Calculated properties

LC-ωPBE-D3(BJ)/SMD//B3LYP-D4 with no outer waters gives the aqueous equilibrium [TaO(OH)3(H2O)2] + CH4N2O ⇌ [Ta(CH4N2O)(OH)5] + H2O (ligand, in any protonation state: urea) (remark: not checked against measurements, and ωB97M-V/SMD's mean absolute error on binding constants is 8.1 log units) a decimal logarithm of the equilibrium constant K at 25 °C of 3.0.